Calculated properties

According to HSE06, the As_S defect (site 5 of 5) in MgZn7S5Se3 (P3m1) (substitution level 1/15) has a calculated HOMO-LUMO energy gap ΔEHL of 0.000 eV.
According to HSEsol, Ca2Ir4InGe3 (P-4m2) has an elastic tensor component C33 of 219.5 GPa, an elastic tensor component C44 of 37.73 GPa and a Poisson's ratio (Voigt–Reuss–Hill average) of 0.368.